DFT results

Compound & Symmetry & System & Method & Remark & Result & observed \\
\hline
ordered Hf0.5Zr0.5O2 & Pc, monoclinic & defect pair of Ti at the Hf position and Sc at the Hf position, polar orthorhombic phase, Hf and Zr in alternate (001) planes, charge 0, spin 1/2, about C1 symmetry, nucleus: Zr with 7 O at 2.02 to 2.29 Å, 2.28 Å from the atom with the most spin & r2SCAN on HSE06 geometries & hardly checked against measurements for such a metal; a lower, rearranged state exists; the isotropic part is numerically unsure by about 3 MHz; the isotropic part lacks core polarization; in a test radical the isotropic part was over 25% off the all-electron value & ⁹¹Zr Fermi contact term A_iso 6.75 MHz & - \\
amorphous-Al2O3/bixbyite-In2O3(001) stack & - & In atom (bonded to 5 O at 2.08 to 2.26 Å; 2.7 Å from the defect's centre; 0.8 Å into the bixbyite In2O3 from the interface) at an O vacancy with added F (charge +1; 1.4 Å into the amorphous Al2O3 from the interface) in a stack & HSE06 ΔSCF & atoms' shifts narrowly missed their lab check; one small model of the interface & core-level In 3d binding-energy shift (relative to the mean line inside the bixbyite In2O3 without the defect) 0.80 eV & - \\
MgZn3Se4 & P-43m & Na on Mg's site, an ordered alloy, with the pure elements as reservoirs & HSE06 & not converged with the cell's size; a lower state may be missing; not checked against measurements & E_form at the VBM (q = 0) 2.71 eV & - \\
bare Pd(111) & - & surface Pd atom (bonded to H and 9 Pd; level with the adsorbate-free surface's top heavy atom; one of 3 alike) beside reacted SiHMe3 (split into C3H9Si (on Pd) and H (on Pd)), coverage 0.95 per nm² & r2SCAN ΔSCF on r2SCAN+rVV10 geometries & its lab check passed, but had no case like this; other products may be lower & Pd 3d5/2 BE (vs. EF, one-point calibration to experiment) 335.08 eV; XPS chemical shift of Pd 3d5/2 from the substrate component 0.00 eV; initial-state contribution to the Pd 3d5/2 core-level shift relative to the substrate peak -0.29 eV; final-state contribution to the Pd 3d5/2 core-level shift relative to the substrate peak 0.29 eV & - \\
OSi2≡Si• centre near the SiO2 interface on Si(001) (model 3) & - & 0.7 Å into the Si from interface 2, total charge 0, reaction: Si-H + HF → Si-F + H2 & r2SCAN+rVV10 & one path at one site in one model; an end point may not be fully relaxed; the path dips below its end; the products have a lower arrangement; not checked against measurements & product-state energy referenced to the isolated neutral passivated defect and gaseous HF -0.40 eV & - \\
indium zinc oxide (amorphous, 1 In per 5 Zn) & - & O atom (bonded to 3 In and 1 Zn; 2.94 Å from the defect) at an O vacancy holding two H (charge 0; as two H on metals; the missing O was bonded to 2 In and 2 Zn; nearest metals Zn at 1.9 Å, In at 2.2 Å, In at 2.5 Å, Zn at 2.7 Å and Zn at 3.6 Å) & LAK on r2SCAN geometries & such values missed their lab check; a learned potential made the glass & ¹⁷O C_Q 2.31 MHz & - \\
Si0.5Ge0.5(100) with Si–OH and Ge–H on every dimer, alternating between the two sides of the row & - & etch step (*Ge)2(*GeH)Si(OH) + H2O(g) → (*Ge)(*GeH)Si(OH)2 + *GeH (H2O breaking the Si-Ge back bond), at the silicon atom that originally has one 1.66 Å Si-O bond and 2.38, 2.39 and 2.46 Å Si-Ge bonds, losing the 2.39 Å bond, 1.22 nm² per cell & r2SCAN+rVV10 & one random arrangement of the alloy & Si-O distance at the transition state (a bond that the reaction forms) 1.84 Å; Ge-H distance at the transition state (a bond that the reaction forms) 2.15 Å; scissile O–H bond length in the transition structure 1.02 Å; scissile Si–Ge bond length in the transition structure 3.14 Å & - \\
gas-phase ligand exchange Ru(C2H5)Cp(CO)2 + SiH2I2 → RuCpI(CO)2 + SiH2ICH2CH3 & - & - & ωB97X-D3(BJ) & - & ΔS‡ at 298 K and 1 bar, singlet, vs. separated reactants -198.1 J/(mol K); zero-point contribution to the transition-state enthalpy relative to the separated reactants, singlet path 1.1 kJ mol⁻¹ & - \\
cubic Pt & Fm-3m, cubic & freestanding 1.13 nm (111) film, 5 atomic planes, ordered array of 7.5 N adatoms per nm² on the upper surface & PBEsol + non-self-consistent spin-orbit coupling & - & DOS(EF) normalised by the number of atoms in the conductor 1.53 states/(eV atom) & - \\
interstitial N at the coincidence interface of tetragonal MoSi2(110) with β-Si3N4(0001) & - & one solute atom per 0.53 nm², matched at 3:1 surface cells, rotated by 29.9°, Si3N4 strained by 3.1% and 2.8% & PBEsol & the same calculation in r2SCAN missed its lab check; an idealized interface, with no sites tried inside the Si3N4; the fracture surfaces are metastable; holds only for this coverage, as the guest rebuilds the face; includes a transfer of charge that parted faces wouldn't have & solute-induced change in the work of separation per solute atom in the Rice-Wang model, solute on the Si3N4 side after fracture (negative = embrittling) 1.75 eV & - \\
fluorinated bixbyite Y2O3(111), with 3.1 bridging F per nm² & - & C atom (in CHO2; bonded to H and 2 O) of reacted HCOOH (split into CHO2 (on Y) and H (on O)), coverage 0.52 per nm² & r2SCAN+rVV10 & other products may be lower & bonded C–H distance 1.10 Å; smallest bonded C–O distance 1.24 Å; d_max(C–O) 1.27 Å; perpendicular height above the outermost heavy atom of the adsorbate-free substrate 1.1 Å & - \\
gallium zinc oxide (amorphous, 1 Ga per 2 Zn) & - & O atom (bonded to 1 Ga and 2 Zn; 2.79 Å from the defect) at an O vacancy holding two H (charge 0; as two H on metals; the missing O was bonded to 1 Ga and 3 Zn; nearest metals Ga at 1.8 Å, Zn at 2.1 Å, Zn at 2.2 Å, Zn at 3.1 Å and Zn at 3.2 Å) & LAK on r2SCAN geometries & such values missed their lab check; a learned potential made the glass; includes a lasting rearrangement of the glass & ¹⁷O C_Q 5.21 MHz & - \\
non-crystalline Y2Si2O7 & - & one triplet O2 molecule, most stable location in one simulation box, center-to-nearest-atom distance in undisturbed glass: 2.4 Å, shortest contact: O···Y 2.65 Å & PBE0-D3(BJ) on r2SCAN+rVV10 geometries & not checked against measurements; a learned potential made the glass; the search can miss sites where the gas takes an electron or reacts & incorporation energy relative to the isolated gas species (negative if bound) 0.23 eV & - \\
SiO2(101) (α-cristobalite, 4.9 single silanols/nm²) & - & reaction O-AlH2(NMe3)* + H2O → O-AlH(OH)(NMe3)* + H2 (co-reactant's ligand exchange; following O-H* + AlH3(NMe3) → O-AlH2(NMe3)* + H2; the grafted Al is bonded to one O of the surface), 1.63 nm² supercell & transition-state theory on rev-vdW-DF2//r2SCAN+rVV10 & r2SCAN+rVV10 missed its lab check on barriers; a higher saddle may lie on the way & log10 of the reaction rate per free site (s⁻¹) from the gas phase at 1 Torr and 100 °C 4.2; log10 of the reaction rate per free site (s⁻¹) from the gas phase at 1 Torr and 200 °C 3.5; log10 of the reaction rate per free site (s⁻¹) from the gas phase at 1 Torr and 300 °C 3.0; log10 of the reaction rate per free site (s⁻¹) from the gas phase at 1 Torr and 400 °C 2.7; base-10 log of the elementary-step rate constant, in s⁻¹, from the adsorbed initial state at 100 °C 6.1; base-10 log of the elementary-step rate constant, in s⁻¹, from the adsorbed initial state at 200 °C 7.2 & - \\
baddeleyite (ZrO2) & - & defect pair of Mg at the Zr position and C at the O position, charge -1, spin 1/2, on the O site with 3 Zr at a mean 2.09 Å, about C1 symmetry, nucleus: Zr with 6 O at 2.05 to 2.29 Å and 1 C at 2.61 Å, 2.61 Å from the atom with the most spin & PBEsol on HSE06 geometries & this charge is never the stable one; the isotropic part is numerically unsure by about 3 MHz; the isotropic part lacks core polarization & ⁹¹Zr Fermi contact term A_iso -58.5 MHz & - \\
RhF6* on Si-terminated RhSi(011) (MnP prototype, b < a < c) at a preadsorbed I coverage of 7.6 nm⁻² & - & surface cell area 1.58 nm² & rev-vdW-DF2 & this method missed its lab check on clean surfaces; the layer rearranges into a higher form than its reference, and a lower one may exist & binding energy to the surface (negative if bound) -4.46 eV & - \\
orthorhombic IrSi & Pnma, orthorhombic & Cd diffusion by exchange with a vacancy, substitutional on the Si site, paired with a Si vacancy, b < a < c setting, chemical potentials limited by the elemental phases or spontaneous vacancy formation, competing compounds neglected & r2SCAN & this method missed its lab check; an upper bound; diffusion in real samples may be far faster & activation energy of diffusion with equilibrium vacancies, Ir-rich 2.99 eV; activation energy of diffusion with equilibrium vacancies, Si-rich 4.45 eV & - \\
hexagonal Co & P63/mmc, hexagonal & (30-31) surface, unreconstructed stepped surface, (10-10) terraces with closely spaced top two planes, edge termination second lowest in PBEsol energy, with 6-fold coordinated Co as its least coordinated atom & RPBE on rescaled PBEsol geometries & not checked against measurements & work function Φ 4.2 eV & Co (hcp, P63/mmc): work function 5 eV \\
HfO2 on (001)-oriented Si & - & O atom (bonded to 3 Hf at 2.01 to 2.25 Å; 0.4 Å from the defect's centre; 5.1 Å into the amorphous HfO2 from the interface) at an O vacancy (charge +2; 5.3 Å into the amorphous HfO2 from the interface) in a stack & PBEsol ΔSCF on HSE06 geometries & atoms' shifts narrowly missed their lab check; one small model of the interface; includes a wider rearrangement of the stack; atoms move off their sites; the defect has rebonded away from its first site & O 1s binding energy shift arising from final-state effects, relative to the average line inside the amorphous HfO2 in the absence of the defect -0.03 eV & - \\
bare Ru(10-10) & - & ordered monolayer of the amine C6H7N (R-NH2 → RNH2*, R = phenyl), 4.36 molecules per nm², 2 per cell & rev-vdW-DF2 & this kind of calculation missed its lab check & d_SAM (top uncoated-surface atom to top adsorbate atom, excl. H) 5.8 Å & - \\
zircon (ZrSiO4) & - & Pt at the Zr position & HSE06 & this charge state isn't settled & nearest-neighbour Pt–O distance, charge state -1 2.02 Å; Pt dopant offset from the lattice site at q = -1 0.42 Å; nearest-neighbour Pt–O distance, charge state -2 2.10 Å; Pt dopant offset from the lattice site at q = -2 0.00 Å; nearest-neighbour Pt–O distance, charge state -3 2.22 Å; Pt dopant offset from the lattice site at q = -3 0.06 Å & - \\
amorphous In-Ga-Zn oxide (In:Ga:Zn = 1:1:4) & - & O atom (bonded to 1 Ga and 2 Zn; 1.71 Å from the defect) at an O vacancy holding two H (charge +2; as one H on metal and a hydroxyl; the missing O was bonded to 2 In and 2 Zn; nearest metals In at 1.9 Å, Zn at 2.1 Å, Zn at 2.2 Å, Ga at 3.1 Å and In at 3.2 Å) & r2SCAN & not checked against measurements; a learned potential made the glass; without the cell's charged background, about 0.2 eV higher per unit of positive charge; with the core hole its sign may differ & initial-state O 1s core-level binding energy shift relative to the O average in the defect-free film 0.57 eV; initial-state contribution to the O 1s binding energy shift, referenced to the same atom with no defect present 0.46 eV & - \\
O vacancy decorated with 2 H near the interface of amorphous SiO2 on amorphous InGaZnO4 (model no. 2) & - & d_int = 3.2 Å (in a-InGaZnO4, from interface #1) & r2SCAN & one site in one model; the defect moves or rebonds away from this site; a lower state of another sort isn't counted; an unsure charge correction; a lower structure may be missing; the passivant doesn't stay bonded at the defect; not checked against measurements & binding energy (positive if bound) relative to 2 separate atoms of interstitial H 5.0 Å into the amorphous InGaZnO4, Fermi level at the VBM of amorphous InGaZnO4 0.08 eV; Eb (positive = bound) vs. 2 isolated interstitial H atoms 5.0 Å into a-InGaZnO4, EF at midgap of a-InGaZnO4 0.08 eV; binding energy relative to 2 separated H interstitials 5.0 Å deep in amorphous InGaZnO4 (positive for binding), with the Fermi level at the a-InGaZnO4 CBM 0.08 eV & - \\
Ru at the Σ11 (113)[1-10] symmetric tilt grain boundary in bcc Mo & - & substituting for Mo, 1.01 solute atoms per nm² & r2SCAN + Landauer transport & this method missed its lab check on pure metals' clean boundaries; may not be converged & ΔRA relative to the clean boundary 0.029 fΩ m²; RA product 0.886 fΩ m²; average reflection probability R 51.9 %; Landauer conductance per unit area 0.5860 ×10¹⁵ S/m² & - \\
all-amorphous Al2O3-on-In3GaZn2O8 stack & - & O atom (bonded to 2 Al at 1.75 to 1.77 Å and 1 Ga at 2.17 Å; 4.9 Å from the defect's centre; 1.8 Å into the amorphous Al2O3 from the interface) at an O vacancy (charge 0; 2.8 Å into the amorphous In3GaZn2O8 from the interface) in a stack & HSE06 ΔSCF & atoms' shifts narrowly missed their lab check; one small model of the interface; includes a wider rearrangement of the stack & O 1s chemical shift from the average binding energy in the bulk-like region of the amorphous Al2O3 in the absence of the defect -0.10 eV & - \\
single Ru adatom on the Cu(111) surface whose outermost layer is one-quarter Ti & - & - & r2SCAN+rVV10 & the added element's arrangement is assumed & exchange-reaction energy with a surface atom -0.653 eV & - \\
cubic AlOs & Pm-3m, cubic & Ni diffusion by exchange with a vacancy, Al-site substitutional–vacancy pair, vacancy also on the Al site & PBEsol on r2SCAN geometries & the same calculation in r2SCAN missed its lab check; an upper bound & activation energy of diffusion at a fixed vacancy concentration 3.72 eV & - \\
gas-phase dissociation Mg(EtCp)F → Mg(EtCp) + F & - & - & ωB97M-V//ωB97X-D3(BJ) & not checked against measurements & bond strength (BDE, 0 K) 6.15 eV & - \\
TiAl & P4/mmm & free-standing 3.01 nm thick (111) film, indices of the four-atom cell, 13 atomic layers, 300 K, current along [11-2] & r2SCAN & not checked against measurements; magnetic here, unlike the bulk, perhaps spuriously; functionals differ widely on its moments & ballistic electrical conductance per unit transverse length 18.2 G₀/nm; area-specific ballistic conductance G_bal/A 0.468 ×10¹⁵ S/m²; ballistic conductance per unit area relative to bulk 0.588; (σ/τ)/(σ/τ)_bulk at equal constant τ 0.433; ratio of majority-spin to total ballistic conductance 54 % & - \\
the reaction NH3* → NH2* + H* on Ir(111) precovered with 2.5 Me-amd per nm² & - & 1.61 nm² cell, Me-amd: N,N'-dimethylacetamidinate & optB88-vdW//rev-vdW-DF2 & the same calculation in rev-vdW-DF2 missed its lab check on clean surfaces' barriers; any barrier to entering the layer is left out & transition-state energy referenced to the vapor-phase reactant 0.26 eV & - \\
Si-on-Hf substitutional defect near the amorphous HfO2/amorphous SiO2 heterointerface & - & a-HfO2 side, 0.3 Å from interface 2, site with 7 O nearest neighbors & HISS & one site in one model; involves a charge at which the stack's own anions bond to each other; not converged with the cell's size; the same calculation in HSE06 missed its lab check & effective Hubbard correlation energy U of the defect at charge +1 -1.14 eV & - \\
trigonal Ta2C & P-3m1, trigonal & interstitial Cl atom, kick-out configuration with Cl on the C site, in equilibrium with 1 bar HCl and 1 bar H2, provided no compound precipitates & RPBE on rescaled r2SCAN geometries & not checked against measurements; the lowest interstitial has a host atom off its site, which may take a high barrier to reach; in the undisturbed crystal it would dissolve less, bind to vacancies more strongly and perhaps move faster & log₁₀ solubility of Cl (Cl/host atomic ratio) at 100 °C -82.5; log₁₀ solubility of Cl (Cl/host atomic ratio) at 400 °C -47.8; log₁₀ solubility of Cl (Cl/host atomic ratio) at 800 °C -31.7 & - \\